- (0001) face of beta-Si3N4 carrying 6.0 NH2 sites and 6.0 NH sites per nm², band of the symmetric C-H stretch of CH3 bonded to N (mixed with the C-H stretch of CH2 bonded to C and N; one mode per cell) at the reacting site after the step N-H* + Hf(NEtMe)4 → N-Hf(NEtMe)3* + HNEtMe, 1.5 nm² supercell: PBEsol (remark: such values missed their lab check in r2SCAN+rVV10; the product may have lower forms) harmonic wavenumber 2845 cm-1
- otherwise H-covered Si(001)-2×1, band of the bend of SiH bonded to Ge and two Si (2 modes per cell) at the reacting site after the step Cl* + H* → HCl(g) (with one atom from each of two neighbouring top atoms that aren't dimerised (SiH-Cl and GeH-H); each site atom also has an outer H), 2.4 nm² cell: r2SCAN+rVV10 (remark: the product may have lower forms) harmonic wavenumber (intensity-weighted mean) 620 cm-1, harmonic wavenumber with D in place of H 460 cm-1
- amorphous SiO2 surface model (OH coverage = 4.1 nm⁻²), band of the antisymmetric deformation of CH3 bonded to C (mixed with the scissor of CH2 bonded to C and N; 4 modes per cell) at the reacting site after the step O-H* + O-Hf(NEtMe)3* → (O)2Hf(NEtMe)2* + HNEtMe (earlier: Hf(NEtMe)4 binds at O-H and loses NEtMe as HNEtMe), 1.5 nm² supercell: r2SCAN+rVV10 (remark: such values missed their lab check in r2SCAN+rVV10; one small patch, and a learned potential made the glass; the product may have lower forms) harmonic wavenumber (intensity-weighted mean) 1485 cm-1, harmonic wavenumber with D in place of H 1076 cm-1
- alpha-alumina (R-3c), (Cl_O–H_i) defect complex, charge +2, C1 symmetry, local vibrational mode: the highest of 3, mainly a stretch of O-H: PBEsol at r2SCAN's lattice (remark: rough, as the stretch pulls hard on its neighbours) harmonic wavenumber 3056 cm-1